crystal & symmetry & case & functional & remark & result \\
\hline
ZrSn3S4Se4 & No. 12 & Br_S defect (next to 2 Sn and 1 Zr), 1 of 8 replaced & r²SCAN & - & a-axis length 13.04 Å; cell length b 7.581 Å; lattice parameter c 7.725 Å; mean distance between the dopant and its 3 nearest neighbours 2.894 Å; lattice volume change on a per-atom basis 1.897 % \\
Ba5Nb4O15 & No. 164 & Pd_Nb defect (3-fold site), 1 of 4 replaced & r2SCAN+rVV10 & doubtful: it includes the strain energy of another functional's geometry & substitution energy E_sub 10.0 eV \\
Cr5Mn & - & (100)-oriented film, slab thickness ca. 13 Å, Miller indices {100} in the underlying cubic lattice, Ti substitution at the outermost Cr positions & PBEsol & doubtful & total magnetic moment per atom 0.0 μB per atom \\
Ni3GeSi2 & P21/m & - & r²SCAN & - & min. internuclear distance 2.329 Å \\
Sc2AlNbO7 & No. 8 & (010) facet, thickness t = 4.4 Å & HSEsol & - & calculated energy gap 5.1 eV \\
cadmium bromide & No. 166 & atomically thin sheet, 4 monolayers & HSE12s & - & ionization potential 8.2 eV \\
ordered PbS0.8Se0.2 & No. 87 & - & PET-MAD-S 1.6 (machine-learned potential) & - & bulk modulus B 55 GPa \\
ZnVO3 & No. 63 & - & r2SCAN+rVV10 & doubtful & average electron effective mass 1.82 m_0 \\
RbFeSe2 & No. 15 & Cl_Se defect, 1 of 16 replaced & HSE06 & - & calculated width of the largest electronic gap close to EF 2.101 eV; calculated gap between the highest occupied and lowest unoccupied levels 2.101 eV; net spin magnetic moment per cell 1 Bohr magnetons; largest local magnetic moment (spin contribution) 3.780 Bohr magnetons \\
Mn5Si3-type Y5Si3 & - & Au_Si defect, 1 of 12 replaced & r²SCAN & - & substitution energy E_sub 0.6 eV \\
NbVMn2 & - & (110)-oriented film, with a thickness of about 10 Å & PBEsol & - & a-axis length 4.153 Å; cell length b 5.874 Å; average nearest-neighbor distance 2.452 Å; vertical height h between the lowest and highest atoms 8.511 Å \\
AuAg12Sn3 & No. 38 & Sn_Ag⁰ defect (site 1 of 7), 32-site supercell & PBEsol & - & electronic density of states near the Fermi level (within about 0.4 eV) 0.273 states/eV per atom \\
ordered LaAs0.8Sb0.2 & No. 71 & V_As⁰ defect (site 2 of 2), 50-site supercell & HSE06 & - & electronic density of states near the Fermi level (within about 0.4 eV) 0.169 states/eV per atom \\
CoPtGe4 & R-3m & - & PBEsol & - & electronic density of states near the Fermi level (within about 0.2 eV) 0.267 states/eV per atom; GH 34.79 GPa; modulus of elasticity (Hill average) 96.25 GPa; elastic stiffness coefficient c11 183.3 GPa; elastic stiffness coefficient c12 108.6 GPa; elastic stiffness coefficient c13 116.6 GPa \\
RhPt2ZnO6 & No. 65 & Au_Pt defect, 1 of 6 replaced & BEEF-vdW & doubtful: it includes the strain energy of another functional's geometry & substitution energy E_sub 2.0 eV \\
TiMo2Se6 & No. 156 & - & r2SCAN+rVV10 & - & electronic density of states near the Fermi level (within about 0.4 eV) 0.186 states/eV per atom \\